With PBEsol, we obtain for Na₄AuIBrCl (P2/m, no. 10) (uniaxial strain ε = +1.6% along [001]) a strain energy E_s of 0.529 meV per atom and a uniaxial stress (+ tensile, − compressive) of 0.400 GPa.
Calculations on lithium rubidium telluride (LiRbTe) (F4̄3m, no. 216) with r²SCAN yield a cell volume per atom of 40 Å³ per atom.
With LDA (VWN), we obtain for Hf₂SiPTe₂ (P4̄m2, no. 115) a calculated electronic band gap of 0.0 eV.
Calculations on intermetallic Ti₂NbFe₂Pd (I4/mmm, no. 139) with r²SCAN yield a cell volume per atom of 14 Å³ per atom.